{"formula": "bare rutile GeO2(110)", "case": "ordered monolayer of C6H6O (R-OH → RO* + H*, R = phenyl, H* on a surface anion), 4.2 molecules per nm², 3 per cell", "xc": "optB88-vdW on rev-vdW-DF2 geometries", "remark": "not checked against measurements; sensitive to the slab's thickness; protons moved, so the layer isn't quite the equation's product", "reaction energy per molecule (from the uncoated surface and the gas, negative if favourable) [eV]": -1.64}
{"formula": "the reaction MoCp2Cl2* → Mo(cyclo[CCHCHCHCH])CpCl2* + H* on Mo(110) precovered with 14.3 Al per nm²", "case": "1.75 nm² cell", "xc": "harmonic transition-state theory on RPBE//rev-vdW-DF2", "remark": "may be too fast, as any rise to the separated fragments isn't counted", "log10 of the forward rate constant in s⁻¹ (200 °C)": 3.8, "log10 of the forward rate constant in s⁻¹ (300 °C)": 5.2, "log10 of the forward rate constant in s⁻¹ (400 °C)": 6.2, "log10 of the reaction probability per collision from the gas (300 °C)": -8.7}
{"formula": "ferroelectric Pca2_1 Hf₀.₅Zr₀.₅O₂(001) film sandwiched between V(111) electrodes under short-circuit conditions", "case": "thickness 8 cation planes, chemically ordered alloy, bcc-V strained in plane to the ferroelectric, atomically sharp interfaces, monodomain, polarization with respect to the cubic fluorite phase", "xc": "RPBE on r2SCAN+rVV10 geometries", "remark": "not checked against measurements; an electrode reconstructed", "out-of-plane electric field in the film (negative if it opposes the polarization) [MV/cm]": 1.2}
{"formula": "[Hg(SO₄)₂(H₂O)₄]²⁻(aq)", "case": "octahedral, singlet, ligand bound by 2 sulfuryl O; ligand, in any protonation state: sulfate", "xc": "ωB97M-V/SMD//B3LYP-D4 with 12 explicit outer waters", "total intrinsic atomic orbital charge on the outer waters [e]": -0.36}
{"formula": "TiN(001)/a-SiO₂/TiN(001) (+1.7 O/nm²)", "case": "N atom (bonded to 4 Ti at 1.95 to 2.08 Å; 2.2 Å from the defect's centre; in the electrode's outer plane) at a Ti vacancy (in the electrode's outer plane) in a stack", "xc": "LAK ΔSCF on r2SCAN geometries", "remark": "atoms' shifts narrowly missed their lab check; one small model of the interface", "core-level N 1s binding-energy shift (relative to the same atom without the defect) [eV]": -0.68}
{"formula": "bare TiN(100)", "case": "one impact of a neutral 25 eV O atom, incident along the normal, aimed at a point 0.1 Å from the highest Ti atom, on a line that passes 0.10 Å from Ti 0.2 Å below the top and 0.10 Å from N 2.2 Å below the top, slab at 0 K", "xc": "r2SCAN molecular dynamics", "remark": "not checked against measurements; the pseudopotentials make the closest collision's repulsion too high; one trajectory, not a mean", "kinetic energy of the reflected O [eV]": 10.31, "share of its energy that the reflected O keeps [%]": 41.2, "exit angle of the reflected O (from the normal) [degrees]": 15, "scattering angle of the reflected O (from its incident direction) [degrees]": 165}
{"formula": "amorphous As2Se3", "case": "reaction As-As + HCl → As-Cl + H-As of one molecule with one As-As bond, at one 2.48 Å bond picked as typical, with the attacked As bonded to 2 Se and 1 As, and the leaving As to 2 Se and 1 As at angles of 97° and 102° to the bond", "xc": "rev-vdW-DF2 on r2SCAN+rVV10 geometries", "remark": "the same calculation in r2SCAN+rVV10 missed its lab check on reaction energies; a learned potential made the glass; the attacked bond doesn't fully break", "reaction energy (from the free gas and the empty glass, negative if favourable) [eV]": 0.33}
{"formula": "wurtzite aluminium nitride", "sg": "P6₃mc, hexagonal", "case": "point defect S_N, μ_tot(q = +1) = 0 μB, μ_tot(q = 0) = 1 μB", "xc": "DFT-r2SCAN", "remark": "from an extrapolated curve; such values missed their lab check", "relaxation energy (charge 0, from the geometry of charge +1) [eV]": 1.21, "Huang Rhys factor (charge 0, from the geometry of charge +1)": 21}
{"formula": "clean NiAl(110)", "case": "C atom (bonded to H and 2 C, and to Ni of the surface; one of 4 alike) of intact adsorbed CpH, adsorbate coverage of 1.08 per nm²", "xc": "r2SCAN ΔSCF on r2SCAN+rVV10 geometries", "remark": "not checked against measurements", "core-level C 1s binding-energy shift (relative to C bonded to H and 2 C in gaseous CpH, a mean over 4 such atoms, after adding the adsorbate-free surface's work function) [eV]": -1.13, "initial-state part of the C 1s shift (relative to C bonded to H and 2 C in gaseous CpH, a mean over 4 such atoms, after adding the adsorbate-free surface's work function) [eV]": 1.99, "final-state (screening) part of the C 1s shift (relative to C bonded to H and 2 C in gaseous CpH, a mean over 4 such atoms, after adding the adsorbate-free surface's work function) [eV]": -3.12}
{"formula": "indium zinc oxide (amorphous, 1 In per 2 Zn)", "case": "O atom (bonded to 1 In and 3 Zn at 1.94 to 2.17 Å), defect-free, melt-quenched sample 4", "xc": "r2SCAN with semicore states", "remark": "such values missed their lab check; a learned potential made the glass", "quadrupole coupling C_Q of ¹⁷O [MHz]": 2.87}
{"formula": "freestanding HfO₂ membrane with (111) faces and 6 cation layers, derived from the polar oIII polymorph (Pca2_1)", "case": "polar axis c, with 1 × (OH⁻ added on the positive face and H⁺ added on the negative face), doped with 1 La for Hf and 1 interstitial H per 45 Å² cell, dopants in the outermost cation layer at the polarization's negative face", "xc": "LDA on r2SCAN+rVV10 geometries", "remark": "not checked against measurements", "solution energy (taking up hexagonal La2O3 and H2O and giving off monoclinic HfO2) [eV per La]": -2.024}
{"formula": "α-cristobalite SiO₂(101) surface with 4.9 single silanol groups per nm²", "case": "C atom (in C3H9O4Si; bonded to 2 H, O and C) of the adsorbed product of the step O-SiHMe(OEt)* + O3 → O-SiH(OEt)(OOOMe)* (earlier: SiHMe(OEt)2 binds at O-H and loses OEt as EtOH), adsorbate coverage of 0.61 per nm²", "xc": "r2SCAN on r2SCAN+rVV10 geometries", "remark": "the product may have lower forms", "Bader charge of C (ground state) [e]": 0.51, "Bader charge of C (with the core hole, counting its charge) [e]": -0.56, "adsorbate's gain of Bader electrons with the core hole (which overstates the charge transfer)": 0.08}
{"formula": "interstitial H near the Si(001)/HfO₂ interface", "case": "0.8 Å into the amorphous HfO2 from interface 2, the lower (001) face of Si against HfO2, bonded to 1 O at charge +1, bonded to 2 Hf at charge -1", "xc": "DFT-HSE06", "remark": "one site in one model; its rebonding leaves an atom further out short of a bond", "net spin moment (charge state 0) [μB]": 1, "length of the H atom's shortest bond, to Si (charge state 0) [Å]": 1.551, "intrinsic atomic orbital (IAO) charge of the H atom (charge state 0) [e]": -0.24, "largest Hirshfeld spin of one atom, on Si (charge state 0) [μB]": 0.52}
{"formula": "cubic calcium difluoride", "case": "La_Ca–O_F complex, charge 0, atom: F with 3 Ca at 2.38 to 2.39 Å and 1 La at 2.45 Å, 2.5 Å from the defect", "xc": "HSE06 ΔSCF on r2SCAN geometries", "remark": "such values missed their lab check, which had only other elements", "core-level F 1s binding-energy shift (relative to the perfect crystal) [eV]": 0.29}
{"formula": "gallium zinc oxide (amorphous, 1 Ga per 5 Zn)", "case": "Zn atom (neighbours O at 1.92, 1.94, 1.96 and 2.05 Å; nearest metal Ga at 2.73 Å), defect-free, melt-quenched sample 6", "xc": "HSE06 ΔSCF on r2SCAN geometries", "remark": "not checked against measurements; a learned potential made the glass", "core-level Zn 2p binding-energy shift (relative to its element's mean in the defect-free film) [eV]": 0.15}
{"formula": "hexagonal La2O3", "sg": "P-3m1", "case": "Sb on La's site, net spin 0 μB at charge 0 and 1 μB at charge -1", "xc": "HISS", "remark": "one charge is never the lowest (negative U); the host also self-traps holes; such values missed their lab check", "vertical emission energy if radiative (hole capture at charge -1) [eV]": 3.02}
{"formula": "SiBrI₂* scission to SiI₂* + Br* on Si-terminated ZrSi₂ (021) (axis convention c < a < b)", "xc": "optB88-vdW//rev-vdW-DF2", "remark": "the same calculation in rev-vdW-DF2 missed its lab check", "activation barrier from the adsorbed reactant [eV]": 0.44}
{"formula": "V_Ga near the Si₃N₄/Al₀.₂₅Ga₀.₇₅N interface on the polar faces of Al₀.₂₅Ga₀.₇₅N", "case": "3.9 Å deep in Al₀.₂₅Ga₀.₇₅N from interface 2, the N-polar (000-1) face of Al₀.₂₅Ga₀.₇₅N in contact with Si₃N₄, 4-fold N coordinated", "xc": "DFT-r2SCAN", "remark": "one site in one model; the defect moves or rebonds away from this site; the same calculation in HSE06 missed its lab check", "effective correlation energy U (charge +2) [eV]": -0.88, "effective correlation energy U (charge +1) [eV]": 0.89}
{"formula": "Mo atom dissolved interstitially in amorphous La₂Si₂O₇", "case": "charge: 0, configurational average over supercells", "xc": "DFT-r2SCAN", "remark": "a learned potential made the glass", "Bader charge of Mo (at the transition state of migration) [e]": 0.57, "net spin moment (at the transition state of migration) [μB]": 4, "distance from Mo to its nearest atom (at the transition state of migration) [Å]": 2.08, "strain energy of the glass (at the transition state of migration) [eV]": 2.24}
{"formula": "one excess Pb atom in organosilicate low-k dielectric (SiCOH) with 1/4 of bridges as CH₂", "case": "+1 charge state, Fermi level at the middle of the gap, averaged over supercells using the most stable site in each", "xc": "HSE06 on r2SCAN geometries", "remark": "not checked against measurements; the glass is a bond-switching model", "solution energy (against a free Pb atom) [eV]": -0.53}
{"formula": "a free-standing (111) film of 6 cation layers cut from polar orthorhombic (Pca21) Hf0.5Zr0.5O2", "case": "polar axis c, Hf and Zr in alternate planes, with 1 × (OH⁻ added on the positive face and H⁺ added on the negative face), doped with 1 Si for Hf per 45 Å² cell, dopants in the middle layers", "xc": "PBEsol on r2SCAN+rVV10 geometries", "remark": "not checked against measurements; sensitive to the arrangement of H; its sign can depend on which middle layer the dopants took", "change on doping in the vacuum-level step (polarization's positive face minus polarization's negative face) [eV]": 0.31}
{"formula": "reaction Hf(CH3O)(MeCp)2(NH2)* → Hf(CH3OH)(MeCp)2(NH)* on Hf/N-terminated HfN(100)", "xc": "harmonic transition-state theory on optB88-vdW//rev-vdW-DF2", "remark": "the same calculation in rev-vdW-DF2 missed its lab check on barriers; the barrier may be far too high, as the path may not begin at the reactant's lowest pose", "log10 of the forward rate constant in s⁻¹ (200 °C)": -17.7, "log10 of the forward rate constant in s⁻¹ (300 °C)": -12.2, "log10 of the forward rate constant in s⁻¹ (400 °C)": -8.4}
{"formula": "rock salt-type GaN:Li,Ti (12.5% Li, 25% Ti, relative to all cations)", "case": "relaxed lattice parameters and positions (zero stress), one Ga₃₀Ti₁₂Li₆N₄₈ SQS, no configurational averaging", "xc": "HSE06 on r2SCAN+rVV10 geometries", "remark": "not checked against measurements", "highest filled level relative to the wurtzite phase's (aligned at the anions) [eV]": -0.05, "lowest empty level relative to the wurtzite phase's (aligned at the anions) [eV]": -0.63}
{"formula": "monoclinic ZrO2", "sg": "P21/c", "case": "interstitial Zr, net spin 0 μB at charge 0 and 1 μB at charge -1, in a metastable form at charge 0", "xc": "HISS", "remark": "a lower electronic state was found; one vibration describes it poorly; such values missed their lab check", "Huang Rhys factor (charge 0, from the geometry of charge -1)": 31, "effective phonon energy (charge 0, along the 0/-1 configuration coordinate) [meV]": 17, "effective phonon energy (charge -1, along the 0/-1 configuration coordinate) [meV]": 23}
{"formula": "loss of one H atom from adsorbed CH₃OH to the Rh(211) surface, leaving CH₃O* and H*, at a chlorine precoverage of 5.6 atoms per nm²", "case": "slab cell with a surface area of 1.07 nm²", "xc": "rev-vdW-DF2", "O-H distance in the transition state (breaking bond) [Å]": 1.59, "magnitude of the transition state's imaginary frequency (rigid slab) [cm-1]": 589, "net Bader charge on the adsorbate in the transition state [e]": -0.23, "zero-point correction to the forward barrier [eV]": -0.23}
{"formula": "reaction Ru(CH2CHCHCH2)(PhEt)* → Ru(CH2CHCCH2)(PhEt)* + H* on Ru(10-15) precovered with 5.9 CO per nm²", "case": "1.69 nm² cell, PhEt: ethylbenzene", "xc": "harmonic transition-state theory on r2SCAN+rVV10//rev-vdW-DF2", "remark": "the same calculation in rev-vdW-DF2 missed its lab check on clean surfaces' barriers; any barrier to entering the layer is left out; may be too fast, as any rise to the separated fragments isn't counted", "log10 of the reaction probability per collision from the gas (300 °C, if the layer doesn't block it)": 0.0}
{"formula": "monoclinic hafnium dioxide", "case": "Si_Hf–Hᵢ complex, μ_tot(q = 0) = 1 μB, μ_tot(q = -1) = 0 μB", "xc": "DFT-r2SCAN", "remark": "one charge is never the lowest (negative U); from an extrapolated curve; such values missed their lab check", "relaxation energy (charge 0, from the geometry of charge -1) [eV]": 1.90}
{"formula": "a-In–Ga–Zn–O with cation ratio In:Ga:Zn = 2:1:1", "case": "O atom (bonded to 4 In; 2.25 Å from the defect) at interstitial H (charge -1; as H on metal; nearest metals In at 1.8 Å, In at 2.1 Å, In at 2.8 Å, Ga at 3.1 Å and In at 3.2 Å)", "xc": "DFT-r2SCAN", "remark": "not checked against measurements; a learned potential made the glass; usually not the lowest form at this charge; without the cell's charged background, about 0.2 eV higher per unit of positive charge; with the core hole its sign may differ", "initial-state O 1s binding-energy shift (relative to its element's mean in the defect-free film) [eV]": 0.11, "initial-state O 1s binding-energy shift (relative to the same atom without the defect) [eV]": -0.15}
{"formula": "bare Al(111)", "case": "band of the antisymmetric N-C stretch of CH3 bonded to N (mixed with the rock of CH3 bonded to N; the lower in wavenumber of 2 such; one mode per cell) at the reacting site after the step SiMe3* → SiMe2* + Me* (earlier: SiMe3(NMe2) dissociates at its bond to NMe2), 1.1 nm² cell", "xc": "DFT-PBEsol", "remark": "not checked against measurements; the product may have lower forms", "infrared intensity (per cell, field normal to the surface) [km/mol]": 0.0}
{"formula": "a 3-atom Mn cluster on monolayer MoTe2", "case": "lowest form found, unreacted with the surface", "xc": "rev-vdW-DF2", "remark": "the same calculation in r2SCAN+rVV10 missed its lab check; an atom lies within the surface; includes the cost of raising sunken adatoms to the surface; rests on an intact structure that is metastable against reacting with the surface", "binding energy per atom against isolated adatoms (positive if bound) [eV]": -1.03}
{"formula": "amorphous In-Ga oxide (In:Ga = 1:1)", "case": "H atom (neighbours In at 1.84 Å (which has 5 O), In at 1.99 Å (5 O); nearest O at 2.46 and 2.52 Å) at an O vacancy holding one H (charge -1; as H on metal; the missing O was bonded to 1 In and 2 Ga; nearest metals Ga at 1.6 Å, Ga at 1.6 Å, In at 2.3 Å, In at 3.4 Å and Ga at 3.6 Å)", "xc": "HSE06 on r2SCAN geometries", "remark": "such values missed their lab check, which had only other elements; a learned potential made the glass; metals trap two of the electrons, and in HSE06 such forms are almost never as stable as charge +1", "quadrupole coupling C_Q of ²H [MHz]": 0.043, "field-gradient asymmetry η": 0.52}
{"formula": "gaseous SnFBr2", "case": "name: dibromofluorotin", "xc": "binary-encounter-Bethe (BEB) theory on G0W0 levels//ωB97X-D3(BJ)", "remark": "not checked against measurements", "electron-impact ionization rate coefficient (Maxwellian electrons, kT = 2 eV) [m³/s]": 3.5e-16, "electron-impact ionization rate coefficient (Maxwellian electrons, kT = 3 eV) [m³/s]": 3e-15, "electron-impact ionization rate coefficient (Maxwellian electrons, kT = 5 eV) [m³/s]": 2e-14, "electron-impact ionization rate coefficient (Maxwellian electrons, kT = 10 eV) [m³/s]": 9.8e-14}